Calculated properties

trigonal ZrSn2Se6 in P-3m1 by r²SCAN+D3(BJ)-ATM -> electron effective mass m* 0.43 mₑ
monoclinic Ba4PI2Br3 in Cm by EV93 (remark: doubtful) -> electron effective mass m* 0.63 mₑ
cubic NaSrAlH6 in F-43m by GGA-PBEsol -> electron effective mass m* 0.49 mₑ
SrIn2Se4 in I422 by r²SCAN+D3(BJ) (remark: doubtful) -> electron effective mass m* 0.24 mₑ
monoclinic Cd2MnI2Cl4 in C2/m by rVV10 -> electron effective mass m* 0.45 mₑ
Sc2Ga3N5 in Imm2 by r²SCAN -> electron effective mass m* 0.82 mₑ
tetragonal HfZrN2O in I4mm by DFT-LDA (remark: doubtful) -> electron effective mass m* 0.32 mₑ
triclinic InAsSSe3 in P1 by HSE -> electron effective mass m* 0.74 mₑ